Q: What does ωB97M-V/SMD//B3LYP-D4 with no outer waters give for aqueous [Pd(SO4)(OH)(H2O)2]⁻ (square planar, singlet, ligand bound by 1 sulfuryl O; ligand, in any protonation state: sulfate)?
A: The Wiberg bond order from Pd to the ligand's sulfuryl O is 0.38, the Wiberg bond order from Pd to hydroxide is 0.54 and the Wiberg bond order from Pd to water is 0.25.